First-principles data

r2SCAN meta-GGA run on TaSi2 [P3112], Ti substituting for Ta, 1 in 9 finished: density of states within about 0.4 eV of the Fermi level = 0.281 states/eV per atom
HSE06 hybrid DFT run on Au₄RuSc₅ [P4/mmm, No. 123], Lu substitutional on Sc (LuSc) (site 1 of 3), 5% Lu doping (remark: doubtful: the k-mesh, or the interpolation on it, may be too coarse) finished: density of states within about 0.4 eV of the Fermi level = 0.482 states/eV per atom
SG4 run on TeTi₃ [Pm3̄n, No. 223] finished: density of states within about 0.4 eV of the Fermi level = 1.344 states/eV per atom
OFR2 run on CsCl-type LiPb finished: density of states within about 0.4 eV of the Fermi level = 0.357 states/eV per atom
r2SCAN+D3(BJ) run on MoNbS₂Se₂ [P3m1, No. 156] finished: density of states within about 0.4 eV of the Fermi level = 0.385 states/eV per atom
DFT (PBEsol) run on Al₃N₂Y₉ [P3̄m1, No. 164] finished: density of states within about 0.4 eV of the Fermi level = 0.651 states/eV per atom
HSE06 hybrid DFT run on CoGaY [P31m, No. 157] finished: density of states within about 0.4 eV of the Fermi level = 0.577 states/eV per atom
r2SCAN+SOC run on C₂SSc₄Se [P6̄m2, No. 187], P substitutional on C (PC), substitution level 1/8 finished: density of states within about 0.4 eV of the Fermi level = 0.151 states/eV per atom
HISS run on Al₈CuMoTa [Cm, No. 8] (remark: doubtful: the average over energy may be far from the value at the Fermi level itself, and can even change the other way) finished: density of states within about 0.4 eV of the Fermi level = 0.158 states/eV per atom
rSCAN run on AuCu₂Sn₃ [P6₃/mmc, No. 194], neutral Au-site vacancy (VAu), 36-atom host supercell finished: density of states within about 0.4 eV of the Fermi level = 0.329 states/eV per atom
HSE06 hybrid DFT run on GaIn₄Se₂Te₃ [C2/m, No. 12], neutral Ga-on-Se antisite (GaSe), 30-atom host supercell finished: density of states within about 0.4 eV of the Fermi level = 0.310 states/eV per atom
r2SCAN+D3(BJ)-ATM run on CsYbS2 [P63/mmc], As substituting for S, 1 in 16 finished: density of states within about 0.4 eV of the Fermi level = 2.540 states/eV per atom